Formula, Space group, System, Theory, Result
Nb4CP3, P3m1, -, PET-MAD-S 1.6 (machine-learned potential), bulk modulus 190 GPa
Ge7Si9, Pm, "(010) biaxial strain, ε = -2.4%", DFT-PBEsol, longest distance from Ge to its first shell of neighbours 2.420 Å; strain normal to the (010) plane 1.374 %
Zn2SSe, P3m1, "+2% uniaxial strain along [11-20], other dimensions held", Stillinger-Weber (force field), "energy relative to the unstrained cell 3.074 meV/atom; uniaxial stress, positive in tension 2.320 GPa"
Pd3Ni3GeSi2, Pm, -1.5% uniaxial strain along [100], PET-OMat-S (machine-learned potential), "energy relative to the unstrained cell 1.091 meV/atom; uniaxial stress, positive in tension -1.807 GPa"
LiRuIn2, Fm-3m, -, DFT-r2SCAN, density of states within about 0.2 eV of the Fermi level 0.493 states/eV per atom; mean Fermi velocity 6.566 10⁵ m/s
KScPb2O6, Amm2, -, SevenNet-l3i5 (machine-learned potential), energy of formation -1.44 eV per atom
Ir4Pd4GeSi7, Pm, +4.5% shear strain between [010] and [001], PET-OMat-S (machine-learned potential), energy relative to the unstrained cell 6.780 meV/atom; shear stress 3.191 GPa
Pt2GeSi, P21/m, "(010) biaxial strain, ε = +3%", MS2, density of states within about 0.2 eV of the Fermi level 0.272 states/eV per atom
WC-type MoN, -, uniaxially strained by +2% along [1-100], DFT-r2SCAN, "density of states within about 0.2 eV of the Fermi level 0.544 states/eV per atom; mean Fermi velocity 6.277 10⁵ m/s; energy relative to the unstrained cell 6.522 meV/atom; uniaxial stress, positive in tension 10.28 GPa"
1T-SnSSe, -, -, PBE+D3(BJ), hole mass (harmonic mean over directions) 0.708 m_e
Sn5Pb4Si, R3m, -, AM05, density of states within about 0.2 eV of the Fermi level 0.208 states/eV per atom
TaVNb2O10, Cm, at 2.5 GPa, DFT-r2SCAN, density 5.297 g/cm³; mean distance to the nearest neighbour 1.846 Å; change in volume -2.570 %